First-principles data

Crystal	Symmetry	Method	net magnetization [μB per atom]
Ti3CuP2	No. 115	r2SCAN	0.00
Cs2CdCoO4	No. 82	r2SCAN	0.00
HfRuAl	No. 62	r2SCAN	0.00
Hf2Ni	No. 140	r2SCAN	0.00
BaMgZnBi2	Pnma	r2SCAN+D3	0.00
SrBe4O5	C2	r2SCANh	0.00
Sr2CaBr6	No. 14	r2SCAN+rVV10	0.00
PbNiF6	No. 148	r2SCAN	0.00
Fe4Pd	No. 166	r2SCAN	2.41
RuP2	Cmc21	PBE	0.00
RbPtBi	P213	r2SCAN	0.00
Bi2AsS2	No. 12	vdW-DF-cx	0.00